Calculated properties

gas-phase dissociative electron attachment e⁻ + InMe(vinyl) → In(vinyl) + CH3⁻ / PBE0-D3(BJ)//ωB97X-D3(BJ) (remark: not checked against measurements) / 0 K thermochemical limit for the reaction: 1.16 eV
Si0.5Ge0.5(100) with OH on each dimer's Si and H on its Ge, on alternate sides of the row, with adsorbed O2, coverage 0.82 per nm², reacted: 2 of its O on 1 Si, inserted into a surface bond, and in the surface 1 Si-Si bond opened / r2SCAN+rVV10 (remark: not checked against measurements; one random arrangement of the alloy; other products may be lower) / adsorption energy with surface reaction, referenced to the gas-phase molecule (exothermic negative): -2.44 eV
hydroxylated monoclinic ZrO2(-111), with 4.5 bridging OH per nm², reaction hexyne → C6H10* (in which its C bonds to the surface's O; hexyne = 3-hexyne), 1.33 nm² cell, gas at 10 Pa / transition-state theory on HSE06-D3(BJ)//r2SCAN+rVV10 (remark: r2SCAN+rVV10 missed its lab check on sticking probabilities; with estimated vibrations) / log k (base 10, k in s⁻¹) for the surface reaction from the adsorbed state at 250 °C: -1.2
amorphous InGaZnO4 of low density (5.24 g/cm³), O atom (bonded to 1 Ga and 3 Zn; 2.97 Å from the defect) at an O vacancy holding one H (charge -1; as H on metal; the missing O was bonded to 2 Ga and 1 Zn; nearest metals Ga at 1.8 Å, Ga at 1.9 Å, Zn at 2.4 Å, Zn at 3.1 Å and Zn at 3.3 Å) / LAK on r2SCAN geometries (remark: such values missed their lab check; a learned potential made the glass; metals trap two of the electrons, and in HSE06 such forms are almost never as stable as charge +1) / ¹⁷O C_Q: 2.09 MHz